At the r2SCAN meta-GGA level, a Sb-for-P substitution (SbP) (4-fold site) in Ca2Pt7GaP3 [F222] (1/12 substitution) shows an electronic density of states near the Fermi level (within about 0.4 eV) of 0.329 states/eV per atom.
According to optB88-vdW, a Pb-for-As substitution (PbAs) in Nb3AsTe3 [P6_3/m] (1/6 substitution) has an electronic density of states near the Fermi level (within about 0.4 eV) of 0.467 states/eV per atom.
According to r2SCAN meta-GGA, ScMnPd6 [P4/mmm] has an electronic density of states near the Fermi level (within about 0.4 eV) of 0.747 states/eV per atom, a spin polarization near the Fermi level of -6.51 % and a largest on-site spin moment of 4.178 μB.
According to r2SCAN meta-GGA, a neutral In vacancy in PdAu2In [P4/mmm] (32-atom cell) has an electronic density of states near the Fermi level (within about 0.4 eV) of 0.347 states/eV per atom.
At the r2SCAN meta-GGA level, an O-for-N substitution (ON) in Cr3CN [Cmcm] (1/6 substitution) shows an electronic density of states near the Fermi level (within about 0.4 eV) of 0.727 states/eV per atom.
According to HSE06 hybrid DFT, an Al-for-B substitution (AlB) in AlB2-type NbB2 [P6/mmm] (2.78% Al-doped) has an electronic density of states near the Fermi level (within about 0.4 eV) of 0.286 states/eV per atom.
At the r2SCAN+SOC level, a Bi-for-Si substitution (BiSi) in Nb5Si3 [P6_3/mcm] (1/12 substitution) (remark: doubtful: the average over energy may be far from the value at the Fermi level itself, and can even change the other way) shows an electronic density of states near the Fermi level (within about 0.4 eV) of 0.552 states/eV per atom.
At the HSE06 hybrid DFT level, an O-for-N substitution (ON) (site 5 of 7) in In2Ga6N7Sb [Pm] (1/14 substitution) shows an electronic density of states near the Fermi level (within about 0.4 eV) of 0.072 states/eV per atom.